Simulation summary

With hybrid DFT (HSE06), we obtain for Cs2GeTeS2 in C2/m a calculated E_g (direct) of 1.75 eV and a calculated electronic band gap E_g with SOC included of 1.65 eV.
Calculations on Zr2AlC MAX phase in P63/mmc, hexagonal with DFT (r2SCAN) yield a theoretical density of 5.29 g cm⁻³, a formation energy ΔE_cp relative to the most competing phases of 47 meV atom⁻¹, a cohesive energy of the solid of 6.39 eV atom⁻¹ and a DOS(E_F) of 0.29 per eV per atom. Experiment gives Zr2AlC (P63/mmc) a density of 5.3 g/cm³ (theoretical density from lattice parameters).
Calculations on MnNiRh2Ga2 in Immm, orthorhombic with DFT (r2SCAN) yield a K_0 of 185 GPa.
Calculations on ReN2H in P63mc, hexagonal with r²SCAN+rVV10 yield a K_0 of 181 GPa.
Calculations on Zn2Ga2S5 in P1, triclinic with HSEsol yield a V/N of 20.4 Å³/atom.
With r²SCAN+rVV10, we obtain for NaHgZn2InTe5 in P212121, orthorhombic a V/N of 30.6 Å³/atom.
With r²SCAN+U+rVV10, we obtain for Cu18O17(O2) in P1, triclinic a total magnetic moment per atom of 0.00 μB per atom.
Calculations on Ge2Ir3O10 in Cmmm, orthorhombic with DFT (r2SCAN) yield a V/N of 10.2 Å³/atom.